Lu$_{3}$AsSeS in Imm2, #44 was studied in r2SCAN+rVV10, where its width of the clear window above the lowest plasmon equals 0.00 eV, its width of the hyperbolic range of photon energy equals 0.00 eV, its chroma C* equals 33, its lightness L* equals 47, its redness a* equals 32 and its yellowness b* equals -6.